When Cl on O's site in amorphous InGaZnO4 of low density (5.53 g/cm³) (at an O site originally bonded to Ga at 1.85 Å, Zn at 1.93 Å, In at 2.14 Å) is calculated with HSE06 (remark: a learned potential made the glass; not checked against measurements; one site in one model; the ion has left its site, so it's more like an interstitial near a neutral vacancy; includes a lasting rearrangement of the glass), the (+1/-1) defect level below the bottom of the conduction band is -0.24 eV.